Computed values

- β-Si3N4(0001) with 6.0 NH2 and 6.0 NH per nm², band of the N-H stretch of NH bonded to Mo and N (mixed with the antisymmetric N-H stretch of hydrogen-bonded NH2 bonded to N; one mode per cell) at the reacting site after the step N-MoF5* + N2H4 → N-MoF4(NHNH2)* + HF (earlier: MoF6 binds at N-H and loses F as HF; one surface proton had also moved), 1.5 nm² cell: GGA-PBEsol (remark: the product may have lower forms) average interatomic distance in the bonds that stretch 1.023 Å
- Hf0.5Zr0.5O2 + 6.25 at.% Ce (cation basis), orthorhombic Pbca, antipolar, 0 GPa, Hf15Zr15Ce2O64 quasirandom supercell, single configuration: HSE06 on r2SCAN+rVV10 geometries (remark: not checked against measurements) energy referenced to the polar Pca21 structure -6.5 meV per formula unit